MACE-MPA-0 (machine-learned potential) predicts that K2Zr2O5 [C2/m] has a ΔE_f of -2.87 eV per atom.

SCAN+rVV10 predicts that Hg₄BeMgSe₆ [P3m1] (remark: doubtful: it includes the strain energy of another functional's geometry) has a ΔE_f of -0.44 eV per atom.

PBEsol predicts that HfAuZn4 [P6/mmm] has a ΔE_f of -0.24 eV per atom.

r2SCAN predicts that Sn₂MgPbSeS₃ [Cm] (remark: doubtful: it includes the strain energy of another functional's geometry) has a ΔE_f of -0.74 eV per atom.